Calculated properties

perovskite CsCaCl3 by rVV10 → volume 31.2 Å³ per atom